rev-vdW-DF2 gives additional O adatom on Mo(321) already carrying 10.8 O atoms/nm² (surface cell area 1.67 nm²) a shortest bond from adsorbate O to surface Mo of 2.00 Å.